Computed values

DFT-PBE gives tetragonal Ta$_2$NbC$_3$ in I4/mmm, tetragonal (+3% shear strain between [100] and [001]) a ⟨d$_{NN}$⟩ of 2.222 angstrom, a shortest C–neighbor distance in the first coordination shell of 2.207 angstrom and a maximum first-shell C–neighbour separation r$_{max}$ of 2.270 angstrom.
DFT-PBE gives an ultrathin sheet of GaSe (on the lattice of GaTe) a ⟨d$_{NN}$⟩ of 2.517 angstrom, a z$_{max}$ − z$_{min}$ of the atomic positions of 4.991 angstrom and an average Se-site bond length (3 nearest neighbors) of 2.580 angstrom.
DFT-PBE gives orthorhombic Hf$_2$CoPt$_2$Si$_4$ in Imm2, orthorhombic (on the lattice of Hf2CoNi2Si4) a ⟨d$_{NN}$⟩ of 2.380 angstrom and an average first-shell bond length around the Pt site of 2.589 angstrom.
DFT-PBEsol gives cubic ordered Mg$_{0.5}$Cd$_{0.5}$Ti$_2$O$_4$ in F$\bar{4}$3m, cubic (on the lattice of MgNiTi4O8) a ⟨d$_{NN}$⟩ of 1.972 angstrom and an average Cd-site bond length (4 nearest neighbors) of 2.067 angstrom.
DFT-PBE predicts that antifluorite Mg2Sn in Fm-3m (+3% shear strain between [001] and [110]) has a ⟨d$_{NN}$⟩ of 2.924 angstrom, a shortest Mg–neighbor distance in the first coordination shell of 2.924 angstrom and a maximum first-shell Mg–neighbour separation r$_{max}$ of 2.976 angstrom.
DFT-PBEsol gives Ga3As2Sb in P3m1 (+4.5% shear strain between [11-20] and [1-100]) a ⟨d$_{NN}$⟩ of 2.474 angstrom, a shortest Ga–neighbor distance in the first coordination shell of 2.443 angstrom and a maximum first-shell Ga–neighbour separation r$_{max}$ of 2.643 angstrom.
DFT-PBEsol gives an ultrathin sheet of NbTeSe a ⟨d$_{NN}$⟩ of 2.650 angstrom, a z$_{max}$ − z$_{min}$ of the atomic positions of 3.836 angstrom, a cell length a of 3.476 angstrom, a b of 6.039 angstrom and an average Nb-site bond length (8 nearest neighbors) of 2.881 angstrom.
DFT-PBEsol predicts that hexagonal TaC in P$\bar{6}$m2, hexagonal (on the lattice of WC) has a ⟨d$_{NN}$⟩ of 2.193 angstrom and an average Ta-site bond length (6 nearest neighbors) of 2.193 angstrom.
DFT-PBE predicts that tetragonal Ca$_5$Ge$_3$H in I4/mcm, tetragonal (+6.75% shear strain between [100] and [001]) has a ⟨d$_{NN}$⟩ of 2.562 angstrom, a shortest Ge–neighbor distance in the first coordination shell of 2.581 angstrom and a maximum first-shell Ge–neighbour separation r$_{max}$ of 3.942 angstrom.
DFT-r2SCAN predicts that monoclinic ordered Hg$_{0.125}$Zn$_{0.875}$Te in Pm, monoclinic (+3% biaxial strain in the (010) plane, other dimensions held) has a ⟨d$_{NN}$⟩ of 2.706 angstrom, a shortest Zn–neighbor distance in the first coordination shell of 2.671 angstrom and a maximum first-shell Zn–neighbour separation r$_{max}$ of 2.751 angstrom.
rev-vdW-DF2 gives trigonal PbSi$_3$C$_3$Sn in P3m1, trigonal (on the lattice of GeSi3C3Sn) a ⟨d$_{NN}$⟩ of 2.002 angstrom and an average first-shell bond length around the Pb site of 2.808 angstrom.
DFT-PBEsol gives trigonal RuCoNiGe$_6$ in P3m1, trigonal (on the lattice of RuCoNiSi6) a ⟨d$_{NN}$⟩ of 2.316 angstrom and an average first-shell bond length around the Ge site of 2.537 angstrom.